First-principles data

1. InGaZnO4 (amorphous, low density, 5.53 g/cm³), random O atom, pristine structure: LAK with a full core hole on r²SCAN geometries (remark: such values missed their lab check; a learned potential made the glass) average O K-edge XAS onset for the 3 atoms with 2 In and 2 Zn nearest neighbors (σ_abs = 0.25 Mb, 1 eV broadening, calibrated against the measured peak of ZnO) 531.53 eV, arithmetic mean of the oxygen K-edge onsets of the 8 sites with bonds to 1 indium, 1 gallium and 1 zinc atoms (defined at 0.25 Mb, 1 eV spectral broadening, energy axis calibrated with the measured ZnO peak) 531.66 eV, arithmetic mean of the oxygen K-edge onsets of the 3 sites with bonds to 1 indium, 1 gallium and 2 zinc atoms (defined at 0.25 Mb, 1 eV spectral broadening, energy axis calibrated with the measured ZnO peak) 532.33 eV, O K-edge XAS centroid (528–548 eV, 1 eV broadening, calibrated to the measured ZnO peak, averaged over 32 sites) 538.48 eV, lowest of 32 site-resolved oxygen K-edge absorption centroids (taken from 528 to 548 eV, spectra broadened by 1 eV and calibrated to the experimental ZnO peak) 538.07 eV, maximum over 32 sites of the intensity-weighted mean energy of the O K-edge absorption in the 528–548 eV range, with 1 eV broadening and calibration to the measured ZnO peak 538.79 eV